amorphous SiO₂ with 4.1 OH/nm², H2O adsorbed on a full inhibitor layer of 2,2,6,6-tetramethyl-3,5-heptanedione (enol) (bound by Hthd + OH* → C11H19O2* + H2O; 1.4 per nm²), 1.45 nm² cell by HSE06-D3(BJ)//r²SCAN+rVV10 (remark: r2SCAN+rVV10 missed its lab check on layers' densities and losses; one patch of a glass that a learned potential made; the reference surface relaxed to a lower form; the slab has a lower form) → adsorption energy of the intact molecule, negative when bound -0.37 eV